First-principles data

HISS predicts that tetragonal GaMg$_2$CuS$_4$ (space group I-4) has a theoretical smallest direct gap of 3.652 eV and a harmonic mean of the directional hole effective masses of 0.803 m_e.
hybrid DFT (HSE06) predicts that rhombohedral Al$_4$PbSb$_4$S (space group R3m) (with the lattice vectors of CdAl$_4$Sb$_4$S) has a theoretical smallest direct gap of 1.342 eV.